DFT results

Within DFT-r2SCAN, Ca6SnO8 [Fm-3m] is found to have a Ca root mean square displacement (1D RMSD) at 0 K of 0.046 Å, a Sn root mean square displacement (1D RMSD) at 0 K of 0.030 Å and an O root mean square displacement (1D RMSD) at 0 K of 0.055 Å. Within r²SCAN+U, Mg2VO3 [P-3m1] is found to have a Mg root mean square displacement (1D RMSD) at 0 K of 0.047 Å, a V root mean square displacement (1D RMSD) at 0 K of 0.037 Å and an O root mean square displacement (1D RMSD) at 0 K of 0.051 Å. Within DFT-r2SCAN, anhydrite (CaSO4) is found to have a Ca root mean square displacement (1D RMSD) at 0 K of 0.049 Å, a S root mean square displacement (1D RMSD) at 0 K of 0.042 Å and an O root mean square displacement (1D RMSD) at 0 K of 0.063 Å. Within DFT-r2SCAN, BeSO4 [I-4] is found to have a Be root mean square displacement (1D RMSD) at 0 K of 0.061 Å, a S root mean square displacement (1D RMSD) at 0 K of 0.041 Å and an O root mean square displacement (1D RMSD) at 0 K of 0.059 Å. Gd2NCl3 [Pbcn] was studied in DFT-r2SCAN, where its Gd root mean square displacement (1D RMSD) at 0 K equals 0.034 Å, its N root mean square displacement (1D RMSD) at 0 K equals 0.055 Å and its Cl root mean square displacement (1D RMSD) at 0 K equals 0.061 Å. Within r²SCAN+U, trirutile CoSb2O6 is found to have a Co root mean square displacement (1D RMSD) at 0 K of 0.038 Å, a Sb root mean square displacement (1D RMSD) at 0 K of 0.028 Å and an O root mean square displacement (1D RMSD) at 0 K of 0.053 Å. Within r²SCAN+rVV10, Ba3Sc2S6 [I4/mmm] is found to have a Ba root mean square displacement (1D RMSD) at 0 K of 0.041 Å, a Sc root mean square displacement (1D RMSD) at 0 K of 0.045 Å and a S root mean square displacement (1D RMSD) at 0 K of 0.059 Å. pyrochlore Gd2Ge2O7 was studied in DFT-r2SCAN, where its Gd root mean square displacement (1D RMSD) at 0 K equals 0.032 Å, its Ge root mean square displacement (1D RMSD) at 0 K equals 0.032 Å and its O root mean square displacement (1D RMSD) at 0 K equals 0.051 Å.